{"compound": "CsPbBrCl₂ perovskite", "space_group": "P4/mmm", "method": "PET-OMat-S (machine-learned potential)", "softest optical mode frequency at q = 0 (negative if unstable) [cm^-1]": -28.09}
{"compound": "Au5 In3 Se4", "space_group": "C2/m", "method": "MACE-MPA-0 (machine-learned potential)", "softest optical mode frequency at q = 0 (negative if unstable) [cm^-1]": -53.05}
{"compound": "S1 Se1 Zn2", "space_group": "P4̄m2", "system": "uniaxial [001] strain of +2.4%", "method": "DFT-PBE", "softest optical mode frequency at q = 0 (negative if unstable) [cm^-1]": 67.48, "average high-frequency dielectric constant": 6.643, "direction-averaged n(0)": 2.577}
{"compound": "In3GaSe2S2", "space_group": "P3m1", "method": "MACE-MPA-0+D3(BJ) (machine-learned potential)", "softest optical mode frequency at q = 0 (negative if unstable) [cm^-1]": 21.36}
{"compound": "Ca2 Hg1 Sb1", "space_group": "Fm3̄m", "method": "PET-OMat-S (machine-learned potential)", "softest optical mode frequency at q = 0 (negative if unstable) [cm^-1]": 69.01}
{"compound": "Y2ZnSe4", "space_group": "Fd-3m", "method": "MACE-MPA-0 (machine-learned potential)", "softest optical mode frequency at q = 0 (negative if unstable) [cm^-1]": 48.23}
{"compound": "C1 Si2 Sn1 Te8", "space_group": "P3m1", "method": "SevenNet-l3i5 (machine-learned potential)", "softest optical mode frequency at q = 0 (negative if unstable) [cm^-1]": -34.80}
{"compound": "B20 RuSi", "system": "biaxially strained by +1.5% in the (001) plane", "method": "DFT-PBEsol", "softest optical mode frequency at q = 0 (negative if unstable) [cm^-1]": 159.3}
{"compound": "Mo1 W1", "space_group": "Cmme", "system": "biaxially strained by +1.6% in the (001) plane", "method": "SevenNet-0 (machine-learned potential)", "softest optical mode frequency at q = 0 (negative if unstable) [cm^-1]": 61.45}
{"compound": "In4 S1 Se1 Te2", "space_group": "P3m1", "method": "PBE+D3(BJ)", "softest optical mode frequency at q = 0 (negative if unstable) [cm^-1]": 19.47}
{"compound": "Al2 Pt1", "space_group": "I4/mmm", "system": "biaxially strained by -1% in the (001) plane", "method": "DFT-r2SCAN", "softest optical mode frequency at q = 0 (negative if unstable) [cm^-1]": 166.3}
{"compound": "Al2 Cu1 Rh1", "space_group": "P4/mmm", "method": "PET-OMat-S (machine-learned potential)", "softest optical mode frequency at q = 0 (negative if unstable) [cm^-1]": 85.04}